Simulation summary

reaction SiHBr2* → SiHBr* + Br* on Si-terminated ZrSi2(021) (axes c < a < b) / optB88-vdW//rev-vdW-DF2 (remark: not checked against measurements) / surface reaction energy ΔE, each adsorbate in its own cell -0.68 eV
short-circuited W(110)/Hf0.5Zr0.5O2(001)/W(110) capacitor with a polar Pca2_1 film, 8 cation planes thick, ordered alloy, bcc W strained to fit the film, abrupt single-domain model, polarization counted from cubic fluorite, with Ta in place of all the outermost cations and 1/2 O added for each outermost cation at its top interface, polarized toward the top interface / TASK on r2SCAN+rVV10 geometries (remark: not checked against measurements) / out-of-plane electric field Ez inside the film (negative if antiparallel to P) -2.0 MV/cm